First-principles data

In2BiAs (space group I-42d) | r2SCAN+rVV10 | ρ 6.54 g/cm³ | formation energy with respect to competing phases 20 meV/atom | energy of cohesion 2.91 eV per atom | D(E_F) 0.00 per eV per atom
Mn7F16 (space group R-3) | DFT (r2SCAN) | net spin moment 0.00 Bohr magnetons per atom